| Formula | Case | Functional | Remark | Result |
|---|---|---|---|---|
| reaction Sn(SiH₃)₂(g) + e⁻ → Sn(SiH₃)(g) + SiH₃⁺(g) + 2e⁻ | - | CCSD(T)//ωB97X-D3(BJ) | not checked against measurements | thermochemical threshold at 0 K 10.29 eV |
| reaction Ni(iPr-amd)2* → Ni(CH3CH(CH3)NC(CH3)NC(CH3)CH3)(iPr-amd)* + H* on Ni-terminated δ-Ni2Si(100) (axes b < a < c) | iPr-amd: N,N'-diisopropylacetamidinate | harmonic transition-state theory on rev-vdW-DF2 | this method missed its lab check on barriers; the barrier may be too low, as DFT didn't follow the whole path | log10 k_fwd (s⁻¹) at 200 °C 4.4; log10 k_fwd (s⁻¹) at 300 °C 5.8; log10 k_fwd (s⁻¹) at 400 °C 6.9; log10(k_rev/s⁻¹) at 300 °C, per site at unit coverages -1.7; log10 γ at 300 °C, γ = reaction probability per gas-surface collision 0.0 |
| clean Ru(0001) surface | one impact of a neutral 5 eV O atom, snapshot at peak force on a projectile launched straight down at a 0 K slab, toward a spot 0.1 Å from the highest Ru atom, on a line 0.10 Å from a top Ru and 1.48 Å from another Ru 2.0 Å below the top | r2SCAN molecular dynamics | the total energy wasn't well conserved; one trajectory, not a mean | projectile's kinetic energy 0.42 eV |
| wurtzite-type AlN with gadolinium substituted on 33.3% of the cation sites | (0001) film, -1% biaxial strain, one Al₃₂Gd₁₆N₄₈ SQS | r2SCAN+rVV10 | - | average Bader charge per Al atom 2.48 e; average Bader charge per Gd atom 1.85 e; average Bader charge per N atom -2.27 e |